Crystal & Case & Functional & Remark & log10 of the net turnover frequency in s⁻¹ at 150 °C, neglecting competing reactions & log10 of the net turnover frequency in s⁻¹ at 250 °C, neglecting competing reactions & log10 of the net turnover frequency in s⁻¹ at 350 °C, neglecting competing reactions & log10 of the net turnover frequency in s⁻¹ at 450 °C, neglecting competing reactions \\
\hline
amorphous SiO2 with 4.1 Si-CH3 per nm² & reaction Mo(CO)6 → Mo(CO)5* + CO, 1.45 nm² cell, gas at 10 Pa & transition-state theory on ωB97M-V//r2SCAN+rVV10 & r2SCAN+rVV10 missed its lab check on sticking probabilities; may include the release of crowding strain; one patch of a glass that a learned potential made; the slab may have a lower form & -7.7 & -6.1 & -4.9 & -4.1 \\